Compound & Symmetry & Theory & Computed minimum direct band gap (G0W0+SOC) [eV] & Computed direct QP gap minus fundamental QP gap (G_0W_0, SOC included) [eV] \\
\hline
Tl$_3$AsS$_3$ & R3m & G0W0@r²SCAN (with r²SCAN's spin-orbit coupling added) & 1.75 & 0.00 \\
BiHg$_3$I$_3$ & P31m & G0W0@r²SCAN (with r²SCAN's spin-orbit coupling added) & 2.07 & 0.69 \\
KLiTe & P4/nmm & G0W0@r²SCAN (with r²SCAN's spin-orbit coupling added) & 3.97 & 0.00 \\
AcOI & P4/nmm & G0W0@r²SCAN (with r²SCAN's spin-orbit coupling added) & 5.37 & 0.00 \\
NaTl2GaF6 & Fm-3m & G0W0@r²SCAN (with r²SCAN's spin-orbit coupling added) & 7.15 & 0.00 \\
Ba2BiSbO6 & R-3 & G0W0@r²SCAN (with r²SCAN's spin-orbit coupling added) & 4.08 & 1.12 \\
SrAlPO & P63mc & G0W0@r²SCAN (with r²SCAN's spin-orbit coupling added) & 4.46 & 0.73 \\
RbOCN & Pbcm & G0W0@r²SCAN (with r²SCAN's spin-orbit coupling added) & 8.23 & 0.00 \\
chalcopyrite-ordered In$_{0.5}$Ga$_{0.5}$As & - & G0W0@r²SCAN (with r²SCAN's spin-orbit coupling added) & 0.76 & 0.00 \\
RbAuF$_4$ & Pm$\bar{3}$m & G0W0@r²SCAN (with r²SCAN's spin-orbit coupling added) & 7.76 & 0.00 \\
K$_2$B$_{12}$H$_{12}$ & Fm$\bar{3}$ & G0W0@r²SCAN & 8.23 & 0.00 \\
CsTl3F4 & Pmc21 & G0W0@r²SCAN (with r²SCAN's spin-orbit coupling added) & 5.32 & 0.25 \\
Cs$_2$AuBr & R$\bar{3}$m & G0W0@r²SCAN (with r²SCAN's spin-orbit coupling added) & 5.37 & 0.26 \\
Cs$_2$BiF$_5$ & I4mm & G0W0@r²SCAN (with r²SCAN's spin-orbit coupling added) & 8.02 & 0.11 \\
rock-salt RbBr & Fm$\bar{3}$m & G0W0@r²SCAN (with r²SCAN's spin-orbit coupling added) & 7.24 & 0.00 \\
LuOCl & Pmmn & G0W0@r²SCAN (with r²SCAN's spin-orbit coupling added) & 7.53 & 0.38 \\
RbIBr$_2$ & Pnma & G0W0@r²SCAN (with r²SCAN's spin-orbit coupling added) & 3.92 & 0.00 \\
KIF6 & R3 & G0W0@r²SCAN (with r²SCAN's spin-orbit coupling added) & 8.10 & 0.17 \\
rock-salt NaI & - & G0W0@r²SCAN (with r²SCAN's spin-orbit coupling added) & 5.90 & 0.00 \\
wurtzite MgTe & P63mc & G0W0@r²SCAN (with r²SCAN's spin-orbit coupling added) & 3.82 & 0.00 \\
MgIn$_2$Te$_4$ & I$\bar{4}$ & G0W0@r²SCAN (with r²SCAN's spin-orbit coupling added) & 2.10 & 0.00 \\
Tl$_3$Mg$_2$F$_7$ & I4/mmm & G0W0@r²SCAN (with r²SCAN's spin-orbit coupling added) & 6.09 & 0.28 \\
Ca$_3$GaAs$_3$ & Pnma & G0W0@r²SCAN (with r²SCAN's spin-orbit coupling added) & 1.26 & 0.00 \\
ordered CsCaBr$_{0.5}$Cl$_{2.5}$ & P4/m & G0W0@r²SCAN (with r²SCAN's spin-orbit coupling added) & 8.38 & 0.18 \\